Simulation summary

amorphous In-Zn-O with In:Zn = 1:3, Zn atom (bonded to 4 O; 2.63 Å from the defect) at interstitial H (charge -1; as H on metal; nearest metals Zn at 1.7 Å, Zn at 1.7 Å, Zn at 2.6 Å, In at 3.0 Å and Zn at 3.1 Å); r²SCAN (remark: such values missed their lab check; a learned potential made the glass; usually not the lowest form at this charge; includes a lasting rearrangement of the glass); C_Q(⁶⁷Zn) 16.2 MHz; electric-field-gradient (EFG) asymmetry η 0.71
a-InGaZnO<sub>4</sub> (low density, 5.24 g/cc), Zn atom (bonded to 3 O; 2.88 Å from the defect) at interstitial H (charge +1; as a hydroxyl; nearest metals Ga at 2.4 Å, Zn at 2.7 Å, Zn at 2.9 Å, Zn at 2.9 Å and Ga at 3.1 Å); LAK on r²SCAN geometries (remark: such values missed their lab check; a learned potential made the glass); C_Q(⁶⁷Zn) 47.0 MHz
amorphous In-Ga-Zn oxide (In:Ga:Zn = 5:1:6), Zn atom (bonded to 4 O; 3.82 Å from the defect) at an O vacancy holding two H (charge +2; as one H on metal and a hydroxyl; the missing O was bonded to 3 In; nearest metals In at 2.0 Å, In at 2.3 Å, In at 2.6 Å, In at 2.9 Å and In at 3.3 Å); HSE06 on r²SCAN geometries (remark: such values missed their lab check; a learned potential made the glass); C_Q(⁶⁷Zn) 17.2 MHz
amorphous In-Ga-Zn oxide (In:Ga:Zn = 2:2:1), Zn atom (bonded to 5 O at 1.92 to 2.29 Å), defect-free, quenched sample 4; HSE06 on r²SCAN geometries (remark: such values missed their lab check; a learned potential made the glass); C_Q(⁶⁷Zn) 22.0 MHz